According to HSE06 hybrid DFT, an O vacancy in amorphous InGaZnO4 (cooled at 270 K/ps) (168-atom sample no. 5, Fermi level at the conduction band minimum, against ½O2) (remark: a learned potential made the glass; not checked against measurements; corrected for the glass's own relaxation; a lower path may be missing) has a formation energy of the most stable site plus percolation barrier for migration, charge +2 of 3.45 eV.